Simulation summary

[PBE+D3(BJ)] ordered W0.25Mo0.75S2 in Pmm2, substitutional N impurity at the S site (site 1 of 4), 1 in 16: substitution energy E_sub = 1.79 eV
[DFT (PBEsol)] CoIrGa6 in Pmn2_1: average volume per atom = 16.4 Å³ per atom
[r2SCAN meta-GGA] Na2MgC2O6 in R-3, Pb substituting for Na, 1 in 8: cell spin magnetic moment = 0.999 Bohr magnetons, largest atomic spin magnetic moment = 0.202 Bohr magnetons
[DFT (PBE)] ordered Ba0.5Sr0.5Zr0.5Ti0.5O3 in F-43m: incompressibility = 158 GPa